Calculated properties

[DFT-PBEsol] rhombohedral ZrGe4SiN8 in R3m: E_form = -0.36 eV atom⁻¹
[BLYP] hexagonal NbRuSi in P-6m2, +3% biaxial strain in the (10-10) plane, other dimensions held: N(E) within ~0.2 eV of EF = 0.649 states/eV per atom, average vF = 4.445 10⁵ m/s, strain-induced change in total energy = 33.86 meV atom⁻¹, mean in-plane stress σ∥ (positive = tensile) = 10.71 GPa
[DFT-PBEsol] tetragonal SrCaF4 in I41/amd: lowest optical-branch frequency at the BZ center (negative for an imaginary mode) = 112.8 cm^-1, one-third of the trace of the high-frequency dielectric tensor = 2.309, n_avg (long-wavelength limit, mean over directions) = 1.520, optical anisotropy Δn (ne − no) = -0.001
[WC] tetragonal W3MoSi8 in P4/mmm: calculated band-gap energy = 0.00 eV
[DFT-PBEsol] rhombohedral LiCdSeI in R3m: static relative permittivity = 7.6
[HLE16] rhombohedral In2Ga3P3As2 in R3m: hole effective mass (harmonic mean over directions) = 0.218 mₑ
[MS-PBEl] YPt3P in P4mm, -3% biaxial strain in the (001) plane: N(E) within ~0.2 eV of EF = 0.353 states/eV per atom, strain-induced change in total energy = 32.24 meV atom⁻¹, mean in-plane stress σ∥ (positive = tensile) = -10.82 GPa
[DFT-HSE06] orthorhombic Rb3Li2I5 in Immm: V/N = 39.2 Å³/atom
[DFT-r2SCAN] TiSb2Rh9 in P-3m1 (remark: without LO-TO splitting): maximum zone-center phonon frequency (no LO-TO splitting) = 243 cm^-1
[PET-OMat-S (machine-learned potential)] hexagonal SrPt2Al9 in P6/mmm (remark: without LO-TO splitting): maximum zone-center phonon frequency (no LO-TO splitting) = 489 cm^-1
[DFT-r2SCAN] monoclinic Pb6S5 in C2/m, +2% biaxial strain in the (001) plane: unit cell dimension a = 7.324 Å, lattice parameter b = 12.71 Å, c-axis lattice parameter = 7.098 Å, ρ_calc = 7.516 g/cm³, average distance from each atom to its closest neighbor = 2.958 Å, shortest bond length from S to its first coordination sphere = 2.955 Å
[DFT-PBEsol] B3Al2P2Sb3 in R3m: lowest optical-branch frequency at the BZ center (negative for an imaginary mode) = 60.15 cm^-1
[BEEF-vdW] tetragonal SrIr2In2 in I4/mmm (remark: without LO-TO splitting): maximum zone-center phonon frequency (no LO-TO splitting) = 190 cm^-1
[PBEsol+SOC] tetragonal FeInAl2 in I4/mmm: N(E) within ~0.2 eV of EF = 0.669 states/eV per atom, largest local magnetic moment (spin contribution) = 0.445 μB, highest atom-resolved orbital moment mL in absolute value = 0.017 μB
[rev-vdW-DF2] orthorhombic KIn3Br4 in Cmmm (remark: doubtful): hole effective mass (harmonic mean over directions) = 0.286 mₑ
[PET-OMat-S (machine-learned potential)] rhombohedral GaSi2Ge in R3m: elastic stiffness constant C44 = 17.16 GPa, Poisson's ratio (Hill) = 0.380, isotropic aggregate VP = 4.367 km/s, vt (polycrystal) = 1.921 km/s, Debye characteristic temperature from elastic data = 243.4 K